According to HSE06 hybrid DFT, AgMnAlTe3 in Cm (remark: not the ground state) has a density of 5.031 g/cm³, a mean distance to the nearest neighbour of 2.662 Å, a lattice constant a of 14.80 Å, a lattice constant b of 4.412 Å, a lattice constant c of 6.425 Å and a β of the conventional cell of 115.7 °.

At the DFT-LDA level, 3R-Lu2CCl2 shows a theoretical band gap of 0.79 eV.

At the HSE06 hybrid DFT level, IrNiCu in I4mm, tetragonal (pressure: 5 GPa) shows a lowest optical phonon at the zone centre (negative if imaginary) of 138.3 cm⁻¹.

At the PBEsol+DMFT level, Cu3CdZn2O6 in P3m1, trigonal shows a theoretical band gap of 1.60 eV.

At the PET-OMAD-S (machine-learned potential) level, Si2CN4 in Aea2, orthorhombic shows a volume of 13.4 Å³/atom.

According to r2SCAN meta-GGA, K4HClBr2 in P2/m, monoclinic ((001)-plane biaxial strain: +2.25%, cell clamped out of plane) has a static dielectric constant of 7.3.

According to DFT-LDA, Mo6GaGe in Pm-3 has a volume of 14.5 Å³/atom.

At the vdW-DF2 level, Mo2Ge in P4/nmm, tetragonal shows a density of states within about 0.2 eV of the Fermi level of 0.962 states/eV per atom.

At the HSE06 hybrid DFT level, Ni2Te in Cmcm, orthorhombic (+1.5% (010) biaxial strain) shows a theoretical band gap of 0.00 eV.

At the HSE06 hybrid DFT level, Rb2NaCaF6 in Fm-3m shows a bulk modulus of 33 GPa.

According to r2SCAN meta-GGA, Rb3TlCl4 in I4/mmm, tetragonal (-3% (100) biaxial strain) has an energy relative to the unstrained cell of 10.67 meV/atom and a mean in-plane stress, positive in tension of -1.766 GPa.

At the DFT (PBEsol) level, K2SeCl4 in I4/mmm, tetragonal shows an elastic constant C33 of 22.06 GPa, an elastic constant C44 of 5.71 GPa, a Poisson's ratio (Hill average) of 0.262, a longitudinal speed of sound in a polycrystal of 3.042 km/s, a transverse speed of sound in a polycrystal of 1.727 km/s and an elastic Debye temperature of 185.3 K.